surface reaction PH2* → PH* + H* over θ-CuAl2(101) (Al/Cu termination)
functional: harmonic transition-state theory on RPBE//rev-vdW-DF2
log10 of the forward rate constant in s⁻¹ (200 °C): 6.1
log10 of the forward rate constant in s⁻¹ (300 °C): 7.4
log10 of the forward rate constant in s⁻¹ (400 °C): 8.2
log10 of the backward rate constant in s⁻¹ (300 °C, per site at unit coverages): 5.7